LiMgMnMoO4 (I-4m2, #119) by r2SCAN+U => formation energy -2.3 eV/atom
CoPd2Te2 (Ibam) by linear response in PBEsol => electron-phonon coupling λ 0.16
BaLa5Ga3 (Amm2) by DFT (r2SCAN) => formation energy -0.5 eV/atom
Al4FePd2Ru (P4/mmm, #123) by DFT (r2SCAN) => largest atomic moment 1.73 μB, magnetisation 0.00 T, size of the spin polarisation at Fermi level 0.00 %, lead of parallel spins over the best other order -55 meV per magnetic atom